{"formula": "ordered Cd0.125Zn0.875S", "sg": "Pm, No. 6", "case": "Hg substituting for Zn (Hg_{Zn}) (site 4 of 7), 1-in-14 replacement", "xc": "r2SCAN+SOC", "remark": "doubtful: it includes the strain energy of another functional's geometry", "substitution energy [eV]": 1.62}